DFT results

crystal	symmetry	case	theory	remark	result
GeBiSbTe4	C2/m	freestanding sheet, layer number N = 1	r²SCAN+rVV10	doubtful: two programs disagree under rev-vdW-DF2	cleavage energy 0.30 J/m2
MnFe3Co2	Cmmm	-	DFT-PBEsol	-	calculated band gap 0.00 eV
Al4Sc5La	P4/mmm	-	DFT-PBEsol	without LO-TO splitting	highest zone-center phonon 290 cm-1
phi-AgIn2	I4/mcm	Ti substituting for In, 1 in 16	MS0	doubtful: it includes the strain energy of another functional's geometry	substitution energy 0.32 eV